Computed values

At the DD-RSH-CAM level, an Ag-on-Sr substitution in cubic SrTiO3 (remark: this charge state isn't settled) shows a distance from the Ag atom to its nearest neighbour, O (charge +3) of 2.00 Å, a displacement of the Ag atom from the lattice site (charge +3) of 0.67 Å, a distance from the Ag atom to its nearest neighbour, O (charge -1) of 2.76 Å and a displacement of the Ag atom from the lattice site (charge -1) of 0.01 Å. At the r2SCAN level, an interstitial Ag atom in ordered inverse spinel Zn2SnO4 (P4_122, tetragonal) shows a distance from the Ag atom to its nearest neighbour, O (charge +2) of 2.06 Å and a distance from the Ag atom to its nearest neighbour, O (charge +1) of 2.10 Å.